First-principles data

methylated amorphous SiO2 with 2.8 Si-CH3/nm² and 1.4 OH/nm² (model of SiOCH), reaction O-[C4H12NSi]* + MoO2Cl2 → O-MoOCl2(O[C4H12NSi])* at a full inhibitor layer of bis(dimethylamino)dimethylsilane (bound by SiMe2(NMe2)2 + H* → SiC4H12N* + C2H7N; 0.7 per nm²), in-plane cell area 1.45 nm² by optB88-vdW//r2SCAN+rVV10 (remark: not checked against measurements; from a constrained structure, not a true saddle; one patch of a glass that a learned potential made; the slab may have a lower form) => ETS relative to the separated reactants 1.19 eV, surface reaction barrier starting from the adsorbed state 1.83 eV
amorphous Si3N4 with 4.3 NH2 and 4.3 NH per nm², reaction N-H* + Mo(NMe2)4 → N-Mo(NMe2)3* + HNMe2 (Mo(NMe2)4 = tetrakis(dimethylamido)molybdenum) at a full inhibitor layer of acetylacetone (enol) (bound by Hacac + NH2* → C5H7O2* + NH3; 3.4 per nm²), less one molecule per cell,, 1.16 nm² cell by rev-vdW-DF2//r2SCAN+rVV10 (remark: not checked against measurements; its edge-sharing tetrahedra may be unusually reactive; one patch of a glass that a learned potential made; the slab has a lower form) => ETS relative to the separated reactants 2.90 eV, surface reaction barrier starting from the adsorbed state 3.88 eV, change in transition-state energy on inhibition, inhibited minus uninhibited, most favourable site on each surface 2.87 eV, reaction energy to the fully separated products, referenced to the separated reactants 1.14 eV
bare Ru(0001), reaction Ta(NMe2)5 → Ta(NMe2)4* + NMe2* (Ta(NMe2)5 = pentakis(dimethylamido)tantalum) at a full inhibitor layer of acetylacetone (enol) (bound by Hacac → C5H7O2* + ½ H2; 2.5 per nm²), less one molecule per cell,, 1.57 nm² cell by rev-vdW-DF2//r2SCAN+rVV10 (remark: not checked against measurements) => ETS relative to the separated reactants 1.72 eV, surface reaction barrier starting from the adsorbed state 2.66 eV, change in transition-state energy on inhibition, inhibited minus uninhibited, most favourable site on each surface 3.32 eV
bare W(110) surface, reaction HfCp(NMe2)3 → Hf(C5H5)(NMe2)2* + NMe2* (HfCp(NMe2)3 = (cyclopentadienyl)tris(dimethylamido)hafnium) at a full inhibitor layer of butyl(dimethylamino)dimethylsilane (bound by SiMe2(nBu)(NMe2) → SiC8H20N* + ½ H2; 2.0 per nm²), in-plane cell area 1.48 nm² by r2SCAN+rVV10 (remark: not checked against measurements; from a constrained structure, not a true saddle) => ETS relative to the separated reactants 3.33 eV, surface reaction barrier starting from the adsorbed state 4.33 eV, change in transition-state energy on inhibition, inhibited minus uninhibited, most favourable site on each surface 6.30 eV